First-principles data

- Fe3Pt2Pd, (101) film, about 10 Å thick ({301} on the underlying tetragonal axes): PBEsol+DMFT largest lasting moment of a d shell in the paramagnet 2.857 μB, largest instantaneous moment of a d shell 2.976 μB
- LaY₂Sc₂ [P4/mbm, tetragonal]: HSE06 (remark: doubtful: it includes the strain energy of another functional's geometry) formation energy 0.07 eV per atom
- RbMg3CdP3 [Pmm2]: PBEsol mean electron effective mass 0.37 electron masses
- GaO [Immm, orthorhombic]: HSE06 computed widest gap near the Fermi level 3.118 eV, computed gap between filled and empty levels 3.118 eV
- La₂PtSi₂ [C2/m, monoclinic]: PBEsol bulk modulus 81 GPa
- HgZnSe2 [Pna21], (100) surface, 10.7 Å film: r2SCAN electron affinity 4.55 eV
- Sc₃Mn₂PdGe₃ [Amm2, orthorhombic], (010) surface plane, film thickness 22.5 Å: HSE03 (remark: not the ground state) density of states within about 0.2 eV of the Fermi level 0.353 states/eV per atom, spin polarisation near the Fermi level 13.03 %, largest spin moment on one atom 4.123 μB
- ZnAlGaSe₄ [Imma, orthorhombic]: MACE-MPA-0+D3(BJ) (machine-learned potential) shear modulus (Hill average) 30.58 GPa, Young's modulus (Hill average) 81.24 GPa, highest zone-centre vibration of the computed cell 344.9 cm⁻¹, energy of mixing from ZnGa2Se4 and ZnAl2Se4 in the Fd-3m structure -1.548 meV/atom, Poisson's ratio (Hill average) 0.328, longitudinal speed of sound in a polycrystal 4.733 km/s
- RuNiCu2 [R3m], (11-20) surface, 7.7 Å film: HSE03 computed band gap 0.00 eV
- BeCdSSe [P3m1], (11-20) surface, 5.7 Å film: PBEsol ionization potential 5.77 eV
- V4C2PS [P-6m2], (11-20) surface, 4.6 Å film: HSE06 density of states within about 0.2 eV of the Fermi level 0.361 states/eV per atom
- Ti4VFe5 [P4/mmm]: PBEsol formation energy -0.41 eV per atom
- Zr₆AlGaSe₂ [Amm2, orthorhombic]: LDA density of states within about 0.4 eV of the Fermi level 0.643 states/eV per atom
- ZrRuFeSn [P4̄3m, cubic]: AM05 (remark: doubtful: it includes the strain energy of another functional's geometry) formation energy -0.44 eV per atom
- MnIr3 [I4/mmm], neutral B interstitial, 32-atom cell, Ir-rich: MACE-MPA-0 (machine-learned potential) formation energy 0.69 eV
- AuCu₂ [I4/mmm, tetragonal], (110) surface plane, film thickness 4.3 Å: N12 (remark: doubtful: it includes the strain energy of another functional's geometry) surface energy 1.15 J/m²
- Cr₂ZnC [P6₃/mmc, hexagonal], neutral vacant zinc site, simulation box of 32 atoms: PBEsol (remark: doubtful) net spin moment of the cell 5.032 μB, largest spin moment on one atom 0.398 μB
- Mg₄SeSTe₂ [I4̄, tetragonal]: SCAN+rVV10 formation energy -1.24 eV per atom
- Ba₂Sc₂Sb₂P [I4/mmm, tetragonal], neutral scandium-on-antimony antisite defect, vs. pure elements, 35 atoms/cell: HSE06 (remark: doubtful: it includes the strain energy of another functional's geometry) formation energy 4.44 eV
- Ni₅Ga₄Al [P4/mmm, tetragonal], (110) surface plane, film thickness 4.1 Å: PBEsol computed band gap 0.00 eV
- Bi3Se3O [P63/m]: PBEsol volume 27.7 Å³ per atom
- NaSrBO3 [P21/c], neutral Sr vacancy, 48-atom cell: r2SCAN net spin moment of the cell 2 μB, largest spin moment on one atom 0.152 μB
- PtSn2 [P21/c], (010) surface, 13.1 Å film: HSE06 (remark: doubtful: it includes the strain energy of another functional's geometry) surface energy 0.84 J/m²
- BaSrAu₄, (100) slab, thickness ≈ 7 Å, indexed as {11-20} in the underlying hexagonal cell, Ag substituted for the outermost Au: HSE06 computed band gap 0.00 eV